{"compound": "Li3VO4", "space_group": "I-42m, tetragonal", "system": "temperature: 900, carriers: electrons, doping: 19", "method": "r2SCAN", "ε_∞ (AMSET input)": 3.1, "low-frequency dielectric constant used as input to AMSET": 6.5, "effective POP energy [meV]": 88, "longitudinal elastic constant c_l (input to AMSET) [GPa]": 123}
{"compound": "Li2ScAl", "space_group": "Fm-3m, cubic", "method": "r2SCAN", "formation energy from the elements [eV/atom]": -0.16}
{"compound": "B4COCl6", "space_group": "R3m, rhombohedral", "method": "HSE06+D3", "formation energy from the elements [eV/atom]": -0.77}
{"compound": "pyrochlore-type WO3", "method": "HSE06", "computed energy band gap [eV]": 3.92, "lab value": "WO3 (P21/c): band gap 2.6 eV (bulk)"}
{"compound": "B2 PdBe", "space_group": "Pm-3m, cubic", "method": "r2SCAN+rVV10, from the optical spectrum", "Drude plasma frequency [eV]": 7.31}
{"compound": "PbSnF4", "space_group": "Pmmn", "method": "HSE06", "computed energy band gap [eV]": 4.49, "lab value": "PbSnF4 (fluorite, Fm-3m): band gap 3.5 eV (quenched to room temperature)"}
{"compound": "ThAg2As2", "space_group": "P-3m1, trigonal", "method": "HSE06", "computed energy band gap [eV]": 1.28}
{"compound": "CaPbS2", "space_group": "R-3m, rhombohedral", "method": "r2SCAN", "density [g/cm^3]": 5.16, "ΔE vs. competing phases [meV/atom]": 22}